mBEEF predicts that hexagonal ordered NbW0.5Mo0.5Se4 (No. 187) has an electronic density of states near the Fermi level (within about 0.4 eV) of 0.399 states/eV per atom.

PET-OMat-S (machine-learned potential) gives Ag substituting for Ni in Zr2Ti3Ni2 (C2/m) (1 in 8) a substitution energy of 1.48 eV.

r²SCAN predicts that Cl substituting for C (next to 4 Hf, 1 Nb and 1 Ta) in Hf2TaNbC4 (I4/mmm) (1 in 16) has an electronic density of states near the Fermi level (within about 0.4 eV) of 0.266 states/eV per atom.

BEEF-vdW gives tetragonal Ti8Zn (001) (No. 139) (5.9 Å thick) a workfunction of 3.95 eV.

N12 gives tetragonal IrRhNi2Al4 (110) (No. 123) (4.1 Å thick) a calculated VBM–CBM gap of 0.00 eV.

PET-OMAD-S (machine-learned potential) gives tetragonal Zr6Ru2Li3Zn (No. 107) a formation energy of -0.10 eV per atom.

optPBE-vdW predicts that Co6Zn2C (P4/mmm) has a magnetic moment per atom of 0.65 μ_B/atom.

LDA gives orthorhombic Ga2AlP2Sb (No. 44) (remark: doubtful) a direction-averaged hole mass m_h (harmonic mean) of 0.167 m₀.

PET-MAD-S 1.6 (machine-learned potential) gives cubic ordered Al0.75Ga0.25As (No. 215) a V/N of 22.9 Å³/atom.

HSE06 gives triclinic Mg2Cd4Te3Se3 (No. 1) a formation energy of -0.84 eV per atom.

GGA-PBEsol gives neutral Mg_{Se} (site 2 of 2) in trigonal MgZn5Se2Te4 (No. 156) (pure-element reservoirs, 36-atom supercell) (remark: doubtful) a defect formation enthalpy ΔH_f of 3.95 eV.

PET-OMat-S (machine-learned potential) gives cubic IrNiSi (No. 216) a lowest ω_opt(Γ) (< 0 if imaginary) of 219.7 cm^-1.